* PtCoO2 delafossite, under biaxial strain of +2.4% in the (0001) plane: SCAN (remark: doubtful: the average over energy may be far from the value at the Fermi level itself, and can even change the other way) density of electronic states g(E) within roughly 0.2 eV on either side of the Fermi level 0.112 states/eV per atom
* trigonal C5 Nb1 Si2 Ta2 [P3m1]: DFT (LDA) density of electronic states g(E) within roughly 0.2 eV on either side of the Fermi level 0.418 states/eV per atom
* tetragonal C2 Cr1 Mo1 V1 W1 [P4mm]: DFT-r2SCAN density of electronic states g(E) within roughly 0.2 eV on either side of the Fermi level 0.439 states/eV per atom
* tetragonal Ag1 Al2 Cu5 [P4/mmm]: DFT (LDA) density of electronic states g(E) within roughly 0.2 eV on either side of the Fermi level 0.300 states/eV per atom
* rhombohedral Hf1 P1 Sb1 Zr1 [R3m]: HISS density of electronic states g(E) within roughly 0.2 eV on either side of the Fermi level 0.094 states/eV per atom
* hexagonal Al1 Cu2 Zr1 [P63/mmc]: r2SCAN+SOC density of electronic states g(E) within roughly 0.2 eV on either side of the Fermi level 0.349 states/eV per atom
* CsCl-type PdAl, shear strain of +1.12% between the [110] and [001] directions: AM05 density of electronic states g(E) within roughly 0.2 eV on either side of the Fermi level 0.316 states/eV per atom, avg. Fermi velocity vF 10.40 10⁵ m/s, strain energy 0.510 meV/atom, shear component of the stress tensor 1.084 GPa
* Y3CuSi2Al3 [P-62m], on the lattice of Y3CuGa2Al3: BLYP density of electronic states g(E) within roughly 0.2 eV on either side of the Fermi level 0.506 states/eV per atom
* orthorhombic Ga2 Ni3 Y1 [Cmmm]: DFT-PBEsol density of electronic states g(E) within roughly 0.2 eV on either side of the Fermi level 0.762 states/eV per atom, GH 64.24 GPa, E_Hill 167.7 GPa, Drude plasma energy ħω_p averaged over directions 5.250 eV, mean ρ0 × λ over crystal directions 8.662 10⁻¹⁶ Ω m², ν (Hill average) 0.305
* monoclinic Au4 Bi4 Si1 Sn1 [Pm], under biaxial strain of -0.75% in the (001) plane: DFT-r2SCAN density of electronic states g(E) within roughly 0.2 eV on either side of the Fermi level 0.360 states/eV per atom, strain energy 0.607 meV/atom, ⟨σ∥⟩ (tension positive) -0.506 GPa
* hcp Ag [P63/mmc], shear strain of +0.75% between the [11-20] and [0001] directions: DFT-PBEsol density of electronic states g(E) within roughly 0.2 eV on either side of the Fermi level 0.281 states/eV per atom, avg. Fermi velocity vF 13.31 10⁵ m/s, strain energy 0.019 meV/atom, shear component of the stress tensor 0.138 GPa
* tetragonal Ti2 W1 [I4/mmm], under biaxial strain of +1.5% in the (001) plane: DFT-r2SCAN density of electronic states g(E) within roughly 0.2 eV on either side of the Fermi level 1.673 states/eV per atom, avg. Fermi velocity vF 2.593 10⁵ m/s, strain energy 4.787 meV/atom, ⟨σ∥⟩ (tension positive) 2.597 GPa
* rhombohedral Au1 Cu1 Sn1 [R-3m], lattice fixed to that of CuInSn: DFT-r2SCAN density of electronic states g(E) within roughly 0.2 eV on either side of the Fermi level 0.379 states/eV per atom, Drude plasma energy ħω_p averaged over directions 6.811 eV, unscreened plasma energy in the basal plane 7.263 eV, ωp ∥ c 5.801 eV, mean ρ0 × λ over crystal directions 11.08 10⁻¹⁶ Ω m², product of resistivity and electron mean free path in the ab plane 10.00 10⁻¹⁶ Ω m²
* cubic Fe2 Gd1 [Fd-3m]: DFT-PBEsol (remark: not the ground state) density of electronic states g(E) within roughly 0.2 eV on either side of the Fermi level 1.173 states/eV per atom, spin polarisation near the Fermi level -16.59 %, largest local magnetic moment (spin contribution) 6.629 Bohr magnetons
* VMoN [P4/nmm], on the lattice of NbMoN: rVV10 density of electronic states g(E) within roughly 0.2 eV on either side of the Fermi level 0.787 states/eV per atom
* rhombohedral As1 Cd1 Ga1 O1 [R3m]: DFT-PBEsol density of electronic states g(E) within roughly 0.2 eV on either side of the Fermi level 0.106 states/eV per atom
* rhombohedral Hf1 In1 Se2 [R-3m]: DFT (LDA) density of electronic states g(E) within roughly 0.2 eV on either side of the Fermi level 0.467 states/eV per atom, avg. Fermi velocity vF 5.510 10⁵ m/s
* tetragonal Al3 W1 [P4/mmm]: DFT (LDA) (remark: doubtful) density of electronic states g(E) within roughly 0.2 eV on either side of the Fermi level 0.501 states/eV per atom, avg. Fermi velocity vF 5.800 10⁵ m/s
* trigonal Hf1 Se1 Te1 [P3m1], uniaxial strain ∥ [11-20]: +3.6%: r2SCAN+D3(BJ) density of electronic states g(E) within roughly 0.2 eV on either side of the Fermi level 0.157 states/eV per atom, strain energy 9.829 meV/atom, axial stress under uniaxial loading (tensile positive) 3.163 GPa
* orthorhombic Mn1 Ti3 [Immm], at 3 GPa: DFT-r2SCAN density of electronic states g(E) within roughly 0.2 eV on either side of the Fermi level 0.717 states/eV per atom, avg. Fermi velocity vF 3.105 10⁵ m/s
* CeIr [P63/mmc]: DFT-PBEsol density of electronic states g(E) within roughly 0.2 eV on either side of the Fermi level 2.091 states/eV per atom, avg. Fermi velocity vF 1.423 10⁵ m/s, GH 32.58 GPa, E_Hill 90.11 GPa, stiffness matrix element C11 166.3 GPa, stiffness matrix element C12 117.0 GPa
* tetragonal Ge1 Nb1 Pd1 [I4/mmm]: DFT-PBEsol density of electronic states g(E) within roughly 0.2 eV on either side of the Fermi level 0.529 states/eV per atom, GH 78.24 GPa, E_Hill 207.2 GPa, stiffness matrix element C11 259.8 GPa, stiffness matrix element C12 185.5 GPa, stiffness matrix element C13 129.6 GPa
* tetragonal Cu3 In1 [I4/mmm], lattice fixed to that of Cu3Al: DFT-HSE06 density of electronic states g(E) within roughly 0.2 eV on either side of the Fermi level 0.215 states/eV per atom, avg. Fermi velocity vF 15.11 10⁵ m/s
* rhombohedral Ba2 Cu1 Zn1 [R3m]: DFT-HSE06 density of electronic states g(E) within roughly 0.2 eV on either side of the Fermi level 0.761 states/eV per atom, avg. Fermi velocity vF 4.235 10⁵ m/s
* tetragonal Bi1 Er2 S2 [I4/mmm]: DFT (LDA) density of electronic states g(E) within roughly 0.2 eV on either side of the Fermi level 6.205 states/eV per atom, spin polarisation near the Fermi level -84.33 %, largest local magnetic moment (spin contribution) 2.518 Bohr magnetons
* hexagonal Ag1 Hf4 N2 Zn1 [P-6m2]: DFT-HSE06 (remark: doubtful: the k-mesh, or the interpolation on it, may be too coarse) density of electronic states g(E) within roughly 0.2 eV on either side of the Fermi level 0.298 states/eV per atom
* trigonal C1 N1 Nb2 Ta2 [P3m1], under biaxial strain of +1% in the (11-20) plane: DFT-HSE06 density of electronic states g(E) within roughly 0.2 eV on either side of the Fermi level 0.317 states/eV per atom, strain energy 4.399 meV/atom, ⟨σ∥⟩ (tension positive) 5.160 GPa
* VRh4 [I4/m]: DFT-PBEsol density of electronic states g(E) within roughly 0.2 eV on either side of the Fermi level 1.109 states/eV per atom, GH 143.1 GPa, E_Hill 367.5 GPa, stiffness matrix element C11 455.4 GPa, stiffness matrix element C12 173.2 GPa, stiffness matrix element C13 226.2 GPa
* PdNiGe2 [Pmc21]: DFT-r2SCAN density of electronic states g(E) within roughly 0.2 eV on either side of the Fermi level 0.295 states/eV per atom
* V2In2N [R-3m]: DFT-PBEsol density of electronic states g(E) within roughly 0.2 eV on either side of the Fermi level 0.915 states/eV per atom, stiffness matrix element C11 116.1 GPa, stiffness matrix element C12 9.29 GPa, stiffness matrix element C13 126.2 GPa, stiffness matrix element C33 232.7 GPa, stiffness matrix element C44 46.40 GPa
* orthorhombic Mo1 Si2 Ta2 Zr1 [Fmm2]: DFT-r2SCAN density of electronic states g(E) within roughly 0.2 eV on either side of the Fermi level 0.583 states/eV per atom, Drude plasma energy ħω_p averaged over directions 2.978 eV, mean ρ0 × λ over crystal directions 20.09 10⁻¹⁶ Ω m²
* tetragonal Ag1 In1 Zr2 [P4/mmm]: DFT-PBEsol density of electronic states g(E) within roughly 0.2 eV on either side of the Fermi level 0.775 states/eV per atom, avg. Fermi velocity vF 3.686 10⁵ m/s, GH 46.49 GPa, E_Hill 122.4 GPa, stiffness matrix element C11 149.7 GPa, stiffness matrix element C12 80.98 GPa